* low-density amorphous structure of InGaZnO4 at 5.24 grams per cubic centimetre, O atom (bonded to 2 In and 1 Zn; 2.89 Å from the defect) at interstitial H (charge -1; as H on metal; nearest metals Zn at 1.6 Å, Zn at 1.7 Å, Ga at 3.0 Å, In at 3.1 Å and Zn at 3.1 Å): LAK on r2SCAN geometries (remark: such values missed their lab check; a learned potential made the glass; usually not the lowest form at this charge; includes a lasting rearrangement of the glass) ¹⁷O quadrupole coupling C_Q (eQV_zz/h) 4.70 MHz